Computed values

m-HfO2, defect pair of S incorporated on the O sublattice and an O vacancy defect (SO–VO), O sites with 3 Hf ligands, mean bond length 2.08 Å, and 3 Hf ligands, mean bond length 2.08 Å, net spin moment 0 μB when the charge is 0 and 1 μB when it is -1, metastable geometry at charge 0 by HSE06 (remark: one charge is never the lowest (negative U); such values missed their lab check) → Franck–Condon relaxation energy in charge state 0 after a vertical transition from charge state -1 0.87 eV, Huang–Rhys factor S for relaxation in charge state 0 from the geometry of charge state -1 27, ħω_eff, charge state q = 0, along the 0/-1 configuration coordinate 24 meV, ħω_eff, charge state q = -1, along the 0/-1 configuration coordinate 24 meV
interstitial K near the interface of amorphous SiO2 on amorphous InGaZnO4, 2.0 Å into the amorphous SiO2 from interface 2, bonded to 6 O at charge +1, Fermi level at the VBM of amorphous InGaZnO4, against bcc K by HSE06 (remark: one site in one model; a hybrid's energy for a metal is a doubtful reference; not checked against measurements) → defect formation energy in charge state +1 -4.80 eV
ZrBr3 adsorbed on Al-terminated D023-ZrAl3(110) by detailed balance with unit sticking on r2SCAN+rVV10//rev-vdW-DF2 (remark: the same calculation in rev-vdW-DF2 missed its lab check on binding energies) → log10 of the desorption rate constant in s⁻¹ at 200 °C -13.8, log10 of the desorption rate constant in s⁻¹ at 300 °C -8.4, log10 of the desorption rate constant in s⁻¹ at 400 °C -4.6
the gas-phase ion-pair formation e⁻ + Fe(acac)3 → Fe(acac)2⁺ + acac⁻ + e⁻, acac: acetylacetonato by r2SCAN-D4//ωB97X-D3(BJ) (remark: not checked against measurements) → thermochemical threshold at 0 K 6.11 eV
polar-oriented Al0.25Ga0.75N with SiO2 overlayers, N dangling bond (backed by two Ga and one Al) with O in place of the N (charge 0; 1.1 Å into the Al0.25Ga0.75N from the interface at the N face (000-1) of Al0.25Ga0.75N; nearest its centre are O at 0.0 Å, Al at 1.8 Å and Ga at 1.9 Å) in a stack by PBEsol on HSE06 geometries (remark: atoms' shifts narrowly missed their lab check; one small model of the interface) → initial-state Al 2p binding energy shift due to the defect, for a single atom 1.8 Å from the defect centre 0.16 eV, average initial-state Ga 2p BE shift due to the defect for 2 atoms 1.9 Å from its center 0.14 eV, initial-state Ga 2p binding energy shift due to the defect, for a single atom 2.9 Å from the defect centre -0.01 eV, average initial-state N 1s BE shift due to the defect for 2 atoms 2.9 Å from its center -0.03 eV, initial-state N 1s binding energy shift due to the defect, for a single atom 3.0 Å from the defect centre 0.00 eV, average initial-state N 1s BE shift due to the defect for 2 atoms 3.1 Å from its center 0.04 eV
amorphous In-Ga-Zn oxide (In:Ga:Zn = 4:1:1), O atom (bonded to 3 In and 1 Ga; to 2 In and 1 Ga without the defect; 3.50 Å from the defect) at an O vacancy (charge 0; the missing O was bonded to 4 In; nearest metals In at 1.8 Å, In at 2.1 Å, In at 2.2 Å, In at 2.8 Å and In at 3.5 Å) by HSE06 on r2SCAN geometries (remark: such values missed their lab check; a learned potential made the glass; includes a lasting rearrangement of the glass) → ¹⁷O quadrupolar coupling constant C_Q -1.04 MHz
non-crystalline In–Ga–Zn oxide with [In]:[Ga]:[Zn] = 1:3:2, Ga atom (bonded to 4 O; 2.83 Å from the defect) at an O vacancy (charge 0; the missing O was bonded to 1 In and 2 Ga; nearest metals Ga at 1.8 Å, In at 1.8 Å, Ga at 2.8 Å, Ga at 3.3 Å and Zn at 3.3 Å) by r2SCAN (remark: such values missed their lab check; a learned potential made the glass) → ⁷¹Ga quadrupole coupling constant (C_Q) -13.1 MHz, EFG tensor asymmetry 0.48
the reaction Co(tmeda)Cl2* → Co(tmeda)Cl* + Cl* on Co/Si-terminated CoSi(100) precovered with 2.6 N(CH3)2 per nm², 1.56 nm² cell, tmeda: tetramethylethylenediamine by harmonic transition-state theory on optB88-vdW//rev-vdW-DF2 (remark: the same calculation in rev-vdW-DF2 missed its lab check on clean surfaces' barriers; an adsorbed state may be short-lived; no saddle was found on the path; may be too fast, as any rise to the separated fragments isn't counted) → log10 of the rate constant of the forward reaction in s⁻¹ at 200 °C 13.0, log10 of the rate constant of the forward reaction in s⁻¹ at 300 °C 13.1, log10 of the rate constant of the forward reaction in s⁻¹ at 400 °C 13.1
non-crystalline In–Ga–Zn oxide with [In]:[Ga]:[Zn] = 1:4:1, Ga atom (bonded to 5 O; to 4 O without the defect; 3.34 Å from the defect) at an O vacancy (charge 0; the missing O was bonded to 1 In and 2 Ga; nearest metals In at 1.2 Å, Ga at 1.6 Å, Ga at 3.2 Å, Ga at 3.3 Å and Ga at 3.4 Å) by r2SCAN (remark: such values missed their lab check; a learned potential made the glass; includes a lasting rearrangement of the glass) → ⁷¹Ga quadrupole coupling constant (C_Q) 18.6 MHz, EFG tensor asymmetry 0.45
Lu-doped InGaZnO4 (R3m, 11.1% of Zn sites substituted, 1.4×10²¹ cm⁻³), crystal with separate Ga and Zn layers, neutral dopants in a periodic supercell, undoped r2SCAN lattice parameters, without SOC by HSE06 on r2SCAN geometries (remark: not checked against measurements) → dopant-induced VB edge shift (host-core reference) -0.166 eV, unfolded weight at the valence band edge Ev 73 %, percentage contribution of lutetium to the valence band maximum (VBM) 0.5 %, host-core-aligned shift of the conduction band minimum (CBM) with doping -0.147 eV, Bloch spectral weight of the CB edge 99 %, Lu contribution to the conduction band minimum 1.4 %
gas-phase dissociative electron attachment e⁻ + SnMe3(NiPr2) → SnMe3⁻ + NiPr2 by r2SCAN-D4//ωB97X-D3(BJ) (remark: not checked against measurements) → thermochemical threshold at 0 K 0.83 eV
zinc-blende GaSb (space group F-43m), vacancy of Sb, net spin 0 μB at charge +1 and 1 μB at charge 0 by HISS (remark: one charge is never the lowest (negative U); such values missed their lab check) → Franck–Condon relaxation energy in charge state +1 after a vertical transition from charge state 0 0.42 eV, Franck–Condon relaxation energy in charge state 0 after a vertical transition from charge state +1 0.28 eV